N-vacancy defect near the interface between Al2O3 and GaN(0001), 0.9 Å deep in GaN, interface 2, N-face (000-1) GaN/Al2O3 / HISS (remark: one site in one model; shallow levels aren't counted; a lower state of another sort isn't counted) / stable charge with the Fermi level at the VBM of GaN 3 e / stable charge with the Fermi level at the CBM of GaN 0.00 e